DFT results

With ωB97M-V//ωB97X-D3(BJ), we obtain for SiCl2⁻ formation by gas-phase elimination of atomic Br from SiCl2Br⁻ (remark: not checked against measurements) a D(0 K) of 3.95 eV.
Calculations on a native calcium interstitial in CaAl4 [I4/mmm] with r2SCAN meta-GGA (remark: this method missed its lab check on diffusion in compounds; a lower path may exist) yield a migration barrier perpendicular to the c axis of 1.35 eV, a sum of defect formation energy and basal-plane migration barrier, stoichiometric crystal at 300 °C of 5.24 eV, an activation energy for migration along [001] of 1.40 eV and an activation energy for diffusion along c (formation + migration), stoichiometric crystal at 300 °C of 5.28 eV.